DFT results

Formula & System & Method & Remark & Result \\
\hline
gas-phase oxidative addition Ir(MeCp) + H2O → IrH(MeCp)(OH) & - & PW6B95-D3(BJ)//ωB97X-D3(BJ) & the same calculation in ωB97M-V missed its lab check on transition metals' reaction enthalpies; strong spin-orbit coupling is left out & enthalpy of reaction at 298 K -270.6 kJ/mol \\
[Zn(NH$_3$)$_5$]2+ cation in aqueous media & trigonal bipyramidal, singlet & ωB97M-V/SMD//B3LYP-D4 with no outer waters & - & IAO partial charge of Zn 1.52 e; mean charge on an ammine (NH3) ligand from intrinsic atomic orbital analysis 0.10 e; q$_{IAO}$(most positive H) 0.337 e \\
cleavage of the Ge–Sn bond by aqueous OH⁻ in the GeF$_3$-SnH$_3$ cluster model of GeSn & 3 further explicit waters, etchant at 1 mol/L, associative path & ωB97M-V/C-PCM//B3LYP-D4 & this method missed its lab check; the change with temperature is unreliable & log10 of the Eyring rate constant per bond (s⁻¹) at 80 °C and 1 M etchant -2.2 \\
wurtzite AlN with Ca on 16.7% of the cation sites and Si on 16.7% of the cation sites & (0001) film at -1% biaxial strain, one quasi-random Al32Ca8Si8N48 cell & r2SCAN meta-GGA & not checked against measurements & longitudinal acoustic velocity along c (open circuit) 9.65 km s⁻¹ \\